Computed values

Ba2Zn2AsSbF2 (P4mm)
functional: DFT-PBEsol
C44: 23.87 GPa
Poisson's ratio (Hill): 0.294
aggregate compressional wave velocity VP: 3.729 km s⁻¹
transverse acoustic velocity vT in polycrystalline form: 2.013 km s⁻¹
Debye temperature (elastic): 238.8 K

MnMoRh2 (P4/mmm)
functional: SevenNet-l3i5 (machine-learned potential)
remark: not the ground state
C44: 117.1 GPa
Poisson's ratio (Hill): 0.349
aggregate compressional wave velocity VP: 4.985 km s⁻¹
transverse acoustic velocity vT in polycrystalline form: 2.401 km s⁻¹
Debye temperature (elastic): 331.8 K

ordered Cd0.75Hg0.25S0.5Te0.5 (R3m)
functional: Stillinger-Weber (force field)
C44: 23.14 GPa
Poisson's ratio (Hill): 0.290
aggregate compressional wave velocity VP: 3.612 km s⁻¹
transverse acoustic velocity vT in polycrystalline form: 1.963 km s⁻¹
Debye temperature (elastic): 212.0 K

Ba6MgAg (I4/mmm)
functional: PET-OMat-S (machine-learned potential)
C44: 8.33 GPa
Poisson's ratio (Hill): 0.216
aggregate compressional wave velocity VP: 2.285 km s⁻¹
transverse acoustic velocity vT in polycrystalline form: 1.375 km s⁻¹
Debye temperature (elastic): 121.8 K